Within r2SCAN+rVV10 on rev-vdW-DF2 geometries, an ordered monolayer of the alcohol C8H18O (R-OH → RO* + ½ H2, R = octyl) on clean copper (111) surface (4.55 molecules per nm², 1 per cell) (remark: this kind of calculation missed its lab check; such changes were mostly too negative) is found to have a change in work function on coating of -1.67 eV.